## clean TiN(100), reaction [C2H5S2]* + Ru(tmm)(CO)3 → [C2H5S2]Ru(tmm)(CO)2* + CO (Ru(tmm)(CO)3 = tricarbonyl(trimethylenemethane)ruthenium) at a full inhibitor layer of 1,2-ethanedithiol (bound by ethanedithiol → C2H5S2* + ½ H2; 3.4 per nm²), less one molecule per cell,, surface cell area 1.78 nm²
rev-vdW-DF2//r²SCAN+rVV10 results
remark: not checked against measurements; other bonds change too; the reference layer relaxed to a lower form
ΔE, separated reactants → adsorbed products: 0.06 eV
ΔE, separated reactants → separated products: 0.24 eV

## amorphous HfO2 film surface with an areal OH density of 6.7/nm², reaction O-[C4H12NSi]* + Hf(NO3)4 → O-Hf(NO3)3* + [C4H12NSi]NO3 at a full inhibitor layer of bis(dimethylamino)dimethylsilane (bound by SiMe2(NMe2)2 + H* → SiC4H12N* + C2H7N; 1.7 per nm²), surface cell area 1.19 nm²
optB88-vdW//r²SCAN+rVV10 results
remark: not checked against measurements; one patch of a glass that a learned potential made
ΔE, separated reactants → adsorbed products: -0.49 eV
ΔE, separated reactants → separated products: -0.04 eV

## methylated amorphous SiO2 (a model of SiOCH), with 2.8 Si-CH3 and 1.4 OH per nm², carrying the product of O-H* + Ru(EtCp)(NC4H4) → O-Ru(EtCp)* + pyrrole, reaction Ru(EtCp)* + H2 → RuH* + EtCpH, 1.45 nm² cell
ωB97M-V//r²SCAN+rVV10 results
remark: not checked against measurements; one patch of a glass that a learned potential made; the reference surface relaxed to a lower form; the slab may have a lower form
ΔE, separated reactants → separated products: 2.99 eV
annealed-surface reaction energy, separated reactants to separated products: 2.86 eV

## (110) face of tungsten with a half monolayer of atomic oxygen adsorbed in threefold hollow positions (2×1 periodicity), reaction MoO2Cl2 → MoOCl2* + O*, surface cell area 1.13 nm²
rev-vdW-DF2//r²SCAN+rVV10 results
remark: not checked against measurements; the path was followed in a higher electronic state
ΔE, separated reactants → adsorbed products: -2.19 eV

## clean (111) facet of Cu, reaction SiC4H11* → C4H9* + SiH* + H* at a full inhibitor layer of butylsilane (bound by SiH3(nBu) → SiC4H11* + ½ H2; 6.1 per nm²), surface cell area 1.48 nm²
optB88-vdW//r²SCAN+rVV10 results
remark: r2SCAN+rVV10 missed its lab check on layers' densities and losses; other bonds change too; the products may lie far above their lowest places
reaction energy with products adsorbed: 1.67 eV